DFT results

Compound; Space group; System; Functional; Remark; Energy of substitution [eV]
MgSn4Te5; C2/m; In substituting for Sn (site 2 of 2), 1 in 12; HSE06; doubtful: it includes the strain energy of another functional's geometry; -0.02
wurtzite gallium nitride; P63mc, no. 186; substitutional zirconium on the gallium site (Zr(Ga)), 1/18 substitution; HSE06; doubtful: it includes the strain energy of another functional's geometry; 0.46
Al1 Ir2 Zn1; P4/mmm, no. 123; substitutional silver on the iridium site (Ag(Ir)), 1/16 substitution; PBEsol; -; 0.90
Mn1 P1 Rh1; P-62m, no. 189; substitutional arsenic on the phosphorus site (As(P)) (next to 3 Mn and 6 Rh), 1/9 substitution; HSE06; doubtful: it includes the strain energy of another functional's geometry; 0.54